First-principles data

## low-density a-InGaZnO₄ model with ρ = 5.24 g·cm⁻³, Ga atom (bonded to 4 O; 3.25 Å from the defect) at an O vacancy (charge 0; the missing O was bonded to 2 Ga and 1 Zn; nearest metals Ga at 1.6 Å, Ga at 1.7 Å, Zn at 2.6 Å, Ga at 3.3 Å and Zn at 3.5 Å)
r²SCAN results
remark: such values missed their lab check; a learned potential made the glass
⁷¹Ga QCC (C_Q): 12.5 MHz
electric field gradient asymmetry parameter: 0.16